r2SCAN gives α2-trititanium aluminide an elongation of the crystal's equilibrium form of 1.04, a flatness of the equilibrium crystal shape of 1, a Wulff area ratio A_{hkl}/A_total for the dominant form of 49 %, an area-averaged γ of the equilibrium crystal shape (ECS) of 2.179 J m⁻², an energy of formation for a particle 5 nanometres in size of -0.016 eV atom⁻¹ and a sphericity of the Wulff shape of 0.96.

r2SCAN+rVV10 predicts that Ca3MgO (space group Pm-3m) has an elongation of the crystal's equilibrium form of 1, a flatness of the equilibrium crystal shape of 1, a Wulff area ratio A_{hkl}/A_total for the dominant form of 48 %, an area-averaged γ of the equilibrium crystal shape (ECS) of 0.755 J m⁻², an energy of formation for a particle 5 nanometres in size of -1.123 eV atom⁻¹ and a sphericity of the Wulff shape of 0.94.

r2SCAN+rVV10 gives costibite CoSbS (space group Pmn21) an elongation of the crystal's equilibrium form of 1.29, a flatness of the equilibrium crystal shape of 1.13, a Wulff area ratio A_{hkl}/A_total for the dominant form of 52 %, an area-averaged γ of the equilibrium crystal shape (ECS) of 1.202 J m⁻², an energy of formation for a particle 5 nanometres in size of -0.225 eV atom⁻¹ and a sphericity of the Wulff shape of 0.91.

r2SCAN+rVV10 predicts that tetragonal Ho5Sb4Se (space group I4/m) has an elongation of the crystal's equilibrium form of 1, a flatness of the equilibrium crystal shape of 1.008, an area-averaged γ of the equilibrium crystal shape (ECS) of 0.75 J m⁻², an energy of formation for a particle 5 nanometres in size of -1.330 eV atom⁻¹ and a sphericity of the Wulff shape of 0.81.

r2SCAN gives Ba4BiInO8 (space group Cmmm) an elongation of the crystal's equilibrium form of 1, a flatness of the equilibrium crystal shape of 1.213, a Wulff area ratio A_{hkl}/A_total for the dominant form of 35 %, an area-averaged γ of the equilibrium crystal shape (ECS) of 0.78 J m⁻², an energy of formation for a particle 5 nanometres in size of -2.257 eV atom⁻¹ and a sphericity of the Wulff shape of 0.90.

r2SCAN+rVV10 predicts that tetragonal Ag2GeTe4Zn (space group I-4) has an elongation of the crystal's equilibrium form of 1.05, a flatness of the equilibrium crystal shape of 1, an area-averaged γ of the equilibrium crystal shape (ECS) of 0.43 J m⁻², an energy of formation for a particle 5 nanometres in size of -0.078 eV atom⁻¹, a sphericity of the Wulff shape of 0.93 and an area fraction of {001} facets in the Wulff shape of 0.0 %.

r2SCAN gives trigonal Mo3Nb4W2 (space group P-3m1) an elongation of the crystal's equilibrium form of 1.02, a flatness of the equilibrium crystal shape of 1, an area-averaged γ of the equilibrium crystal shape (ECS) of 2.98 J m⁻², an energy of formation for a particle 5 nanometres in size of 0.297 eV atom⁻¹ and a sphericity of the Wulff shape of 0.96.

r2SCAN gives orthorhombic N3ScZr2 (space group Immm) an elongation of the crystal's equilibrium form of 1.02, a flatness of the equilibrium crystal shape of 1, an area-averaged γ of the equilibrium crystal shape (ECS) of 1.57 J m⁻², an energy of formation for a particle 5 nanometres in size of -1.880 eV atom⁻¹ and a sphericity of the Wulff shape of 0.81.